Computed values

| formula | case | theory | remark | result |
|---|---|---|---|---|
| interstitial oxygen in low-density amorphous InGaZnO₄ (5.24 g/cm³) | mean over sites | DD-PBE0 + transition-state theory with r²SCAN prefactors | a learned potential made the glass; not checked against measurements; it may sooner change its charge at some sites; a lower hop is often missed | log10 of the lowest-barrier hop's rate per second (charge -2, the spare oxide ion moves on, at 100 °C) 0.2; log10 of the lowest-barrier hop's rate per second (charge -2, the spare oxide ion moves on, at 250 °C) 3.7; log10 of the lowest-barrier hop's rate per second (charge -2, the spare oxide ion moves on, at 400 °C) 5.7 |
| O vacancy that has trapped two H in amorphous In–Ga–Zn oxide of composition In:Ga:Zn = 10:1:1 | mean over sites | DD-PBE0 + transition-state theory with r²SCAN prefactors | a learned potential made the glass; not checked against measurements; in r2SCAN it would probably ionise first at some sites; a larger cell would probably lower r2SCAN's barrier at most sites | log10 of the lowest-barrier hop's rate per second (charge 0, from two H on metals to one H on metal and a hydroxyl, at 100 °C) -5.0; log10 of the lowest-barrier hop's rate per second (charge 0, from two H on metals to one H on metal and a hydroxyl, at 250 °C) 0.2 |
| interstitial Cl in amorphous In-Ga oxide (In:Ga = 1:5) | mean over sites | r²SCAN + transition-state theory | a learned potential made the glass; not checked against measurements; a lower hop is often missed; one hop doesn't show how mobile it is | log10 of the lowest-barrier hop's rate per second (charge -1, Cl moves to another place, at 100 °C) -3.7; log10 of the lowest-barrier hop's rate per second (charge -1, Cl moves to another place, at 250 °C) 1.1; log10 of the lowest-barrier hop's rate per second (charge -1, Cl moves to another place, at 400 °C) 3.7 |
| an O vacancy in amorphous In-Hf-Zn oxide (In:Hf:Zn = 3:1:2) | mean over sites | HISS + transition-state theory with r²SCAN prefactors | a learned potential made the glass; not checked against measurements | log10 of the lowest-barrier hop's rate per second (charge +2, the vacancy moves, at 100 °C) 5.3 |
| H_i defect in amorphous In-Sn-Zn oxide, cation ratio In:Sn:Zn = 3:1:2 | mean over sites | HISS + transition-state theory with r²SCAN prefactors | a learned potential made the glass; not checked against measurements | log10 of the lowest-barrier hop's rate per second (charge +1, the proton moves to another O, at 100 °C) 5.0; log10 of the lowest-barrier hop's rate per second (charge +1, the proton moves to another O, at 250 °C) 7.3; log10 of the lowest-barrier hop's rate per second (charge +1, the proton moves to another O, at 400 °C) 8.5 |
| interstitial H in amorphous Ga-Sn oxide (Ga:Sn = 1:1) | mean over sites | HSE06 (relaxed in HSE06) + transition-state theory with r²SCAN prefactors | a learned potential made the glass; not checked against measurements; only 5 of 12 sites gave a value | log10 of the lowest-barrier hop's rate per second (charge -1, from H on metal to a hydroxyl, at 100 °C) 4.5; log10 of the lowest-barrier hop's rate per second (charge -1, from H on metal to a hydroxyl, at 250 °C) 7.0; log10 of the lowest-barrier hop's rate per second (charge -1, from H on metal to a hydroxyl, at 400 °C) 8.4 |
| interstitial hydrogen in amorphous indium tungsten oxide (In:W = 14:1) | mean over sites | DD-PBE0 + transition-state theory with r²SCAN prefactors | a learned potential made the glass; not checked against measurements; in r2SCAN it would probably ionise first at most sites | log10 of the lowest-barrier hop's rate per second (charge -1, H moves among the metals, at 100 °C) 0.8; log10 of the lowest-barrier hop's rate per second (charge -1, H moves among the metals, at 250 °C) 4.3; log10 of the lowest-barrier hop's rate per second (charge -1, H moves among the metals, at 400 °C) 6.3 |
| oxygen vacancy in 1:2:1 amorphous In-Ga-Zn oxide (In:Ga:Zn cation ratio) | mean over sites | r²SCAN + transition-state theory | a learned potential made the glass; not checked against measurements | log10 of the lowest-barrier hop's rate per second (charge +2, the vacancy moves, at 100 °C) 5.0 |
| H_i defect in amorphous In-Ga-Zn oxide, cation ratio In:Ga:Zn = 2:1:2 | mean over sites | DD-PBE0 + transition-state theory with r²SCAN prefactors | a learned potential made the glass; not checked against measurements; leaves out hops that are too fast for the theory, which lowers the mean | log10 of the lowest-barrier hop's rate per second (charge +1, the proton moves to another O, at 400 °C) 7.7 |
| one H sitting in an O vacancy of amorphous In-Ti oxide having In:Ti = 5:1 | mean over sites | HISS + transition-state theory with r²SCAN prefactors | a learned potential made the glass; not checked against measurements; in r2SCAN it would probably ionise first at some sites | log10 of the lowest-barrier hop's rate per second (charge +1, H moves among the metals, at 100 °C) -6.2; log10 of the lowest-barrier hop's rate per second (charge +1, H moves among the metals, at 250 °C) -0.6; log10 of the lowest-barrier hop's rate per second (charge +1, H moves among the metals, at 400 °C) 2.4 |
| oxygen vacancy (V_O) in a-SnO₂ | mean over sites | HSE06 + transition-state theory with r²SCAN prefactors | a learned potential made the glass; not checked against measurements; leaves out hops that are too fast for the theory, which lowers the mean | log10 of the lowest-barrier hop's rate per second (charge +2, the vacancy moves, at 100 °C) 2.0; log10 of the lowest-barrier hop's rate per second (charge +2, the vacancy moves, at 250 °C) 5.2; log10 of the lowest-barrier hop's rate per second (charge +2, the vacancy moves, at 400 °C) 6.9 |
| interstitial H in amorphous In-Sc oxide (In:Sc = 5:1) | mean over sites | HSE06 (relaxed in HSE06) + transition-state theory with r²SCAN prefactors | a learned potential made the glass; not checked against measurements | log10 of the lowest-barrier hop's rate per second (charge +1, the proton moves to another O, at 100 °C) 5.5; log10 of the lowest-barrier hop's rate per second (charge +1, the proton moves to another O, at 250 °C) 7.6; log10 of the lowest-barrier hop's rate per second (charge +1, the proton moves to another O, at 400 °C) 8.8 |
| Cl on O's site in amorphous In-Ga-Zn oxide (In:Ga:Zn = 4:2:3) | mean over sites | HISS + transition-state theory with r²SCAN prefactors | a learned potential made the glass; not checked against measurements; a lower hop is often missed; one hop doesn't show how mobile it is | log10 of the lowest-barrier hop's rate per second (charge +1, Cl moves to another place, at 100 °C) -9.1; log10 of the lowest-barrier hop's rate per second (charge +1, Cl moves to another place, at 250 °C) -2.9; log10 of the lowest-barrier hop's rate per second (charge +1, Cl moves to another place, at 400 °C) 0.5 |
| interstitial N₂ molecule in a-InZnO with In:Zn = 2:1 | mean over sites beside voids | DD-PBE0 + transition-state theory with r²SCAN prefactors | a learned potential made the glass; not checked against measurements; a lower hop is often missed; one hop doesn't show how mobile it is | log10 of the lowest-barrier hop's rate per second (charge 0, N2 moves to another place, at 100 °C) -5.2; log10 of the lowest-barrier hop's rate per second (charge 0, N2 moves to another place, at 250 °C) -0.2; log10 of the lowest-barrier hop's rate per second (charge 0, N2 moves to another place, at 400 °C) 2.6 |
| interstitial hydrogen in amorphous indium germanium oxide (In:Ge = 5:1) | mean over sites | HSE06 (relaxed in HSE06) + transition-state theory with r²SCAN prefactors | a learned potential made the glass; not checked against measurements; in r2SCAN it would probably ionise first at some sites | log10 of the lowest-barrier hop's rate per second (charge -1, H moves among the metals, at 100 °C) 3.0; log10 of the lowest-barrier hop's rate per second (charge -1, H moves among the metals, at 250 °C) 5.9; log10 of the lowest-barrier hop's rate per second (charge -1, H moves among the metals, at 400 °C) 7.5 |
| F_i defect in amorphous In-Ga-Zn oxide, cation ratio In:Ga:Zn = 1:4:1 | mean over sites | HSE06 + transition-state theory with r²SCAN prefactors | a learned potential made the glass; not checked against measurements; a lower hop is often missed; one hop doesn't show how mobile it is | log10 of the lowest-barrier hop's rate per second (charge -1, F moves to another place, at 100 °C) -2.0; log10 of the lowest-barrier hop's rate per second (charge -1, F moves to another place, at 250 °C) 2.3; log10 of the lowest-barrier hop's rate per second (charge -1, F moves to another place, at 400 °C) 4.7 |